First-principles data

When Na₃Li(SO₄)₂·6H₂O (space group R3c) is calculated with BEEF-vdW, the B0 is 29 GPa.